Simulation summary

At the DFT-PBEsol level, a slab model of the (001) surface of NiCu (approximately 8 Å in thickness, {10-11}-oriented in the parent hexagonal frame, silver in place of the outermost copper) shows a work function of 4.27 eV.

According to rVV10, a 2D sheet of Hf$_3$Te$_2$ [#139] (thickness of 3 layers) has a work function of 4.17 eV.

At the DFT-PBEsol level, a slab model of the (100) surface of BaFeSi$_3$ (film thickness ~8 Å, plane indexed on the ordered lattice, Ni replacing the outermost Fe atoms) shows a work function of 3.37 eV.

At the hybrid DFT (HSE06) level, TaMn$_2$Ge (1 1 0) [#225] (d$_{slab}$ = 10.4 Å) shows a work function of 4.41 eV.

According to DFT (r2SCAN), Fe$_3$Co$_3$Ni (11$\bar{2}$0) [#160] (d$_{slab}$ = 3.7 Å) has a work function of 4.02 eV.

According to hybrid DFT (HSE06), the (001) surface of PdGa [P213] (7.3 Å film) has a work function of 4.48 eV.

According to r2SCAN+D4, Au$_3$Al$_2$ (10$\bar{1}$1) [#166] (d$_{slab}$ = 10.5 Å) has a work function of 4.58 eV.

At the hybrid DFT (HSE06) level, TiRhZn (11$\bar{2}$0) [#164] (d$_{slab}$ = 8.7 Å) shows a work function of 4.17 eV.

According to hybrid DFT (HSE06), the (110) surface of La2ZnIn [P4/mmm] (8.0 Å film) has a work function of 3.20 eV.

At the SOGGA level, a 2D sheet of SnSb$_3$Te$_6$ [#8] (number of layers: 1) shows a work function of 4.76 eV.

According to DFT (LDA), a (100) film of TiFePt2 (about 8 Å thick ({110} on the underlying tetragonal axes), with Ni for the outermost Fe) (remark: doubtful) has a work function of 4.52 eV.

In experiments on Mn (bcc), the work function is 4.1 eV. At the DFT-PBEsol level, manganese (0 1 0) [#63] (d$_{slab}$ = 13.7 Å) shows a work function of 4.75 eV.

At the hybrid DFT (HSE06) level, W$_3$Si$_4$ (1 0 0) [#139] (d$_{slab}$ = 6.3 Å) shows a work function of 4.51 eV.

According to DFT-PBEsol, VIr$_2$ (1 0 1) [#141] (d$_{slab}$ = 3.7 Å) has a work function of 4.80 eV.

According to v2-sregTM, Sn$_2$AsTe (11$\bar{2}$0) [#166] (d$_{slab}$ = 6.3 Å) has a work function of 4.56 eV.

At the hybrid DFT (HSE06) level, CaLaPd$_4$Ge$_2$ (11$\bar{2}$0) [#187] (d$_{slab}$ = 6.5 Å) shows a work function of 3.47 eV.

According to hybrid DFT (HSE06), SrRuGa (1 0 1) [#129] (d$_{slab}$ = 7.5 Å) has a work function of 3.57 eV.

At the SOGGA level, the (11-20) surface of Ir2PdNi [R-3m] (4.0 Å film) shows a work function of 4.78 eV.

At the DFT (r2SCAN) level, the (10-10) surface of LaIrSn [P-62m] (19.3 Å film) shows a work function of 2.80 eV.

At the DFT (LDA) level, the (110) surface of La4SbSe2S [Imma] (9.1 Å film) shows a work function of 3.06 eV.

At the HISS level, a (010) film of Co5Pt6Cu (about 11 Å thick ({110} on the underlying tetragonal axes), with Fe for the outermost Co) (remark: doubtful: the run may have ended in a false, metastable or unconverged electronic or spin state) shows a work function of 4.76 eV.

According to hybrid DFT (HSE06), the (10-10) surface of SrAl [P63/mmc] (7.7 Å film) has a work function of 2.75 eV.

At the DFT (r2SCAN) level, Zr$_2$TaRh (1 1 0) [#123] (d$_{slab}$ = 9.3 Å) shows a work function of 4.03 eV.

According to r2SCAN+SOC, the (110) surface of Sr2MgAu [P4/mmm] (13.4 Å film) has a work function of 2.60 eV.

At the DFT (r2SCAN) level, Ni$_2$Se$_3$ (0001) [#167] (d$_{slab}$ = 10.4 Å) shows a work function of 5.20 eV.

According to hybrid DFT (HSE06), a slab model of the (100) surface of TaNb$_8$ (ca. 10 Å thick, outermost niobium exchanged for hafnium) has a work function of 3.28 eV.

According to optB88-vdW, Rh$_5$AgIn$_4$ (1 0 1) [#123] (d$_{slab}$ = 12.5 Å) has a work function of 4.12 eV.

According to hybrid DFT (HSE06), BaRhTeO$_6$ (11$\bar{2}$0) [#149] (d$_{slab}$ = 7.8 Å) has a work function of 5.51 eV.

According to DFT-PBEsol, Au$_3$GaSn (0 1 0) [#11] (d$_{slab}$ = 8.4 Å) has a work function of 4.69 eV.

According to MS0, a slab model of the (001) surface of ZrAg$_4$ (roughly 14 Å in thickness, a {110} face of the cubic parent, outermost silver substituted with gold) has a work function of 4.00 eV.

At the DFT (r2SCAN) level, La$_2$Rh$_2$In (1 0 0) [#127] (d$_{slab}$ = 3.8 Å) (remark: doubtful) shows a work function of 2.33 eV.

According to DFT-PBEsol, a Mg-on-Li substitution in a sheet of Li2PdI6 (1 in 8) has a work function of 5.31 eV.